Calculated properties

LiBaAs in P6_3/mmc, hexagonal was studied in GW (G₀W₀@HSE06), where its calculated E_gap equals 1.82 eV.
Within LDA, RhPSe in P2_13, cubic is found to have a lowest zone-center optical phonon frequency (negative if imaginary) of 144.2 cm^-1.